DFT results

near-interface Ge dangling bond with three O back-bonds at GeO2/Ge(001), in the amorphous GeO2, 3.6 Å away from interface 2 by TASK (remark: one site in one model; shallow levels aren't counted) → stable charge state at the Ge VBM 0.00 e, q at EF = E_CBM of Ge -1 e